lithium silver aluminum selenide LiAgAl2Se4 (I-42m, #121) / BLYP / Hill shear modulus: 19.00 GPa / E_Hill: 49.38 GPa / single-crystal elastic constant C11: 58.33 GPa / single-crystal elastic constant C12: 38.24 GPa / single-crystal elastic constant C13: 29.77 GPa
Ge2Si11C (Imm2, #44) / PBEsol / formation energy: 0.14 eV/atom